PtHfSe3Te (Cm), freestanding sheet, 1 layer
functional: r²SCAN+D3(BJ)
remark: doubtful
work function: 4.69 eV